Computed values

According to LDA, MoSSe [P6_3mc, hexagonal] (-0.8% uniaxial strain along [1-100]) has a computed min. direct gap of 1.677 eV.
At the GW (G0W0@PBE) level, cubic NaTaO3 [Pm-3m, cubic] shows a computed VBM–CBM gap of 3.4 eV. When NaTaO3 (perovskite, Pnma) is measured, the band gap is 4.0 eV (approximate).
According to SevenNet-0 (machine-learned potential), Ag2AuSn [Fm-3m] has a ΔEf of 0.0 eV per atom.
According to r2SCAN, CdZn2Se3 [P3m1, trigonal] (+0.5% uniaxial strain along [11-20]) has a mean transverse strain ε_trans of -0.154 %.
According to LDA, TaNb3As2Bi2 [Pmm2] (+4.5% uniaxial strain along [001]) has an atomic volume of 20 Å³/atom.
At the PBE level, Ag2CuSn [Pm] (+2.4% uniaxial strain along [010]) (remark: doubtful) shows an elastic strain energy of 1.592 meV per atom.
At the PBEsol level, CuCr2O3 [C2/m, monoclinic] shows an atomic volume of 10 Å³/atom.
According to PBEsol, PbSrNF [R3m, rhombohedral] has a conduction-band effective mass of 0.26 mₑ.